Relaxed structures from a DFT study of these cases:
- a Si vacancy with 4 N in place of 4 C beside it near the interface of nitrided SiO2 on the polar faces of 4H-SiC
- a Si vacancy near the interface of nitrided SiO2 on the polar faces of 4H-SiC

They can include metastable forms and reference structures, such as a clean host or a free molecule. Learned potentials proposed many of the starting structures, and made any amorphous part.

A periodic cell (C79H3N17O62Si121, charge +1, net moment 1 μB), relaxed in HSE06:
282
Lattice="11.0972 0 0 -0.4268 11.089 0 -0.4669 -0.38 26.8402" pbc="T T T"
C 7.986 0.699 0.561
C 2.026 2.058 0.736
C 3.28 7.29 0.707
C 0.197 7.941 0.697
C 10.125 2.937 0.824
C 6.331 6.516 0.766
C 1.208 5.055 0.893
N 8.368 8.785 0.918
N 5.398 9.566 0.899
N 10.539 10.968 0.929
N 5 1.376 0.955
N 7.09 3.607 1
N 4.187 4.281 1.006
N 9.242 5.821 1.036
N 2.443 10.248 0.972
Si 9.726 1.133 1.331
Si 5.019 7.853 1.302
Si 10.041 9.285 1.319
Si 7.098 10.007 1.275
Si 1.571 0.323 1.383
Si 6.677 1.901 1.369
Si 3.753 2.586 1.389
Si 0.76 3.328 1.45
Si 2.939 5.515 1.446
Si 8.04 7.074 1.422
Si 1.983 8.548 1.351
Si 4.131 10.758 1.389
Si 8.77 4.134 1.454
Si 5.836 4.777 1.457
Si -0.167 6.246 1.487
C 9.679 1.134 3.238
C 4.984 7.771 3.216
C 10.12 9.238 3.235
C 7.121 10.03 3.204
C 1.57 0.38 3.275
C 6.703 1.855 3.263
C 3.703 2.589 3.286
C 0.739 3.33 3.32
C 8.826 4.086 3.322
C 5.848 4.828 3.324
C 2.873 5.564 3.316
C -0.126 6.285 3.339
C 7.971 7.054 3.297
C 1.982 8.498 3.252
C 4.131 10.735 3.276
Si 6.267 0.139 3.89
Si 3.274 0.868 3.917
Si 0.295 1.601 3.911
Si 8.4 2.351 3.903
Si 5.416 3.088 3.911
Si 2.445 3.829 3.931
Si 10.541 4.559 3.939
Si 7.551 5.326 3.934
Si 4.574 6.062 3.919
Si 1.583 6.787 3.923
Si 9.683 7.535 3.917
Si 6.691 8.297 3.866
Si 3.701 9.005 3.875
Si 0.716 9.745 3.896
Si 8.83 10.488 3.858
C 6.263 0.136 5.791
C 3.273 0.873 5.82
C 0.295 1.606 5.814
C 8.401 2.35 5.798
C 5.415 3.092 5.802
C 2.436 3.836 5.817
C 10.543 4.567 5.822
C 7.551 5.32 5.817
C 4.568 6.062 5.809
C 1.58 6.794 5.816
C 9.683 7.534 5.805
C 6.687 8.28 5.773
C 3.703 9.004 5.781
C 0.721 9.749 5.803
C 8.827 10.484 5.766
Si 9.678 1.114 6.404
Si 6.691 1.86 6.41
Si 3.71 2.6 6.425
Si 0.729 3.337 6.424
Si 8.828 4.08 6.414
Si 5.842 4.822 6.419
Si 2.863 5.563 6.427
Si -0.131 6.302 6.419
Si 7.971 7.049 6.412
Si 4.987 7.784 6.413
Si 2.003 8.52 6.423
Si 10.107 9.259 6.405
Si 7.118 9.995 6.398
Si 4.129 10.726 6.417
Si 1.573 0.378 6.459
C 9.675 1.116 8.291
C 6.683 1.865 8.299
C 3.708 2.604 8.313
C 0.728 3.342 8.312
C 8.827 4.083 8.297
C 5.841 4.821 8.309
C 2.861 5.56 8.319
C -0.133 6.307 8.307
C 7.972 7.044 8.306
C 4.986 7.778 8.305
C 2.002 8.523 8.319
C 10.107 9.26 8.291
C 7.115 9.989 8.291
C 4.125 10.725 8.316
C 1.572 0.383 8.405
Si 10.934 -0.119 8.947
Si 7.955 0.626 8.906
Si 4.975 1.364 8.921
Si 10.108 2.844 8.885
Si 7.122 3.59 8.92
Si 4.142 4.328 8.945
Si 1.15 5.082 8.925
Si 9.258 5.809 8.919
Si 6.265 6.546 8.929
Si 3.283 7.287 8.941
Si 0.289 8.038 8.918
Si 8.401 8.77 8.925
Si 5.411 9.494 8.936
Si 2.013 2.13 8.962
Si 2.436 10.225 8.996
N 2.078 2.375 10.711
N 10.266 10.899 10.685
C 7.92 0.633 10.787
C 4.918 1.351 10.817
C 10.141 2.816 10.764
C 7.135 3.586 10.816
C 1.143 5.109 10.826
C 9.272 5.805 10.821
C 6.27 6.542 10.826
C 3.277 7.278 10.839
C 0.292 8.092 10.818
C 8.398 8.76 10.823
C 5.408 9.484 10.838
N 2.58 10.075 10.764
C 4.165 4.335 10.856
Si 9.66 1.076 11.328
Si 0.758 3.346 11.319
Si 6.658 1.863 11.41
Si 3.672 2.615 11.417
Si 8.867 4.055 11.402
Si 2.868 5.57 11.442
Si -0.126 6.346 11.436
Si 7.977 7.044 11.414
Si 2.01 8.541 11.433
Si 10.093 9.316 11.412
Si 7.102 9.99 11.425
Si 4.092 10.696 11.422
Si 5.873 4.826 11.457
Si 4.985 7.753 11.468
Si 0.431 1.344 13.098
C 9.687 1.07 13.212
C 0.76 3.172 13.191
C 6.698 1.874 13.278
C 3.683 2.573 13.346
C 8.896 4.043 13.328
C 2.865 5.563 13.347
C 8 7.061 13.279
C 1.974 8.515 13.329
C 10.141 9.354 13.338
C 7.084 9.992 13.313
C 4.089 10.711 13.324
C 5.909 4.824 13.371
C -0.125 6.317 13.36
C 4.973 7.725 13.394
N 1.629 0.337 13.849
Si 2.424 3.846 13.819
Si 10.613 4.556 13.819
Si 6.241 0.156 13.916
Si 8.448 2.316 13.874
Si 7.653 5.338 13.903
Si 9.672 7.621 13.918
Si 3.685 8.977 13.913
Si 8.773 10.517 13.905
Si 3.3 0.857 14.046
Si 5.456 3.111 13.973
Si 4.581 5.98 14.029
Si 1.575 6.751 14.048
Si 6.693 8.261 13.95
Si 0.742 9.73 14.1
C 0.844 3.697 14.754
H 6.712 8.253 15.43
O 8.451 2.156 15.507
H 0.625 2.909 15.469
O 7.969 5.445 15.506
O 3.484 8.92 15.532
O 8.559 10.714 15.536
O 3.674 0.981 15.637
N 9.513 7.778 15.63
N 6.318 0.415 15.653
N 5.395 3.106 15.724
O 4.532 5.654 15.656
N 1.639 6.766 15.821
N 0.749 9.373 15.812
Si 7.947 0.737 16.157
Si 5.096 1.472 16.288
Si 2.144 8.396 16.282
Si 8.999 6.32 16.4
O 10.368 5.424 16.628
Si 5.021 4.496 16.716
Si -0.613 8.753 16.691
Si 0.616 6.223 17.15
O 7.929 0.865 17.731
O 6.131 5.195 17.668
O 8.237 6.768 17.716
O 0.02 7.639 17.691
O 3.938 3.918 17.812
O 2.6 8.359 17.801
O 9.8 9.679 17.814
O 4.955 1.532 17.897
Si 6.891 6.354 18.503
O 1.148 5.627 18.581
Si 4.01 2.575 18.741
O 5.977 7.679 18.67
O 0.279 0.653 18.811
O 2.536 1.947 18.897
Si 7.624 0.374 19.237
Si 10.02 10.468 19.209
Si 2.469 8.826 19.331
O 6.024 10.339 19.268
O 2.055 10.385 19.305
Si 1.733 0.717 19.529
O 8.994 -0.275 19.741
Si 5.541 8.842 19.715
O 7.452 5.802 19.899
Si 0.681 6.35 20.011
O 3.95 8.77 19.955
O 7.417 1.715 20.104
O 10.144 6.187 20.1
O 1.427 7.812 20.054
O 4.596 2.781 20.217
O -0.373 9.827 20.556
Si 8.806 5.493 20.735
O 8.92 3.867 20.823
O 1.461 0.853 21.13
O 6.227 8.476 21.117
Si 7.908 2.693 21.311
O 1.188 5.657 21.388
Si 5.119 2.607 21.738
Si 0.222 10.698 21.818
O 6.537 3.38 21.853
O 7.644 10.404 22.15
O 5.442 1.074 22.164
O 8.561 6.088 22.205
O 8.621 1.832 22.482
Si 6.63 9.204 22.485
O 10.542 0.106 22.745
O 3.993 3.118 22.756
O 1.258 9.933 22.799
Si 8.98 0.337 22.993
Si 1.292 5.771 22.996
O 5.349 9.816 23.246
O 7.347 8.135 23.408
Si 5.296 0.232 23.54
O 1.839 4.359 23.523
Si 7.732 6.584 23.48
O 2.337 6.909 23.457
O 6.397 5.694 23.685
O -0.092 6.104 23.75
O 3.738 0.204 23.878
Si 3.187 3.66 24.037
Si 2.037 10.361 24.162
O 8.631 0.021 24.559
O 4.578 7.314 24.69
O 6.15 0.859 24.785
O 4.193 4.682 24.782
Si 5.289 5.863 24.837
O 8.643 6.527 24.792
Si 2.983 7.519 24.797
O 2.549 9.05 24.926
O 1.519 0.142 25.134
O 2.647 2.542 25.075
Si 10.126 6.045 25.106
O -0.048 2.167 25.237
O 8.279 2.362 25.369
Si 7.611 0.861 25.516
O 9.978 4.471 25.496
Si 1.43 1.658 25.694
Si 9.737 2.911 25.845
O 2.534 6.717 26.144
O -0.307 7.137 26.145
O 6.101 5.873 26.228
H 0.779 4.677 26.643
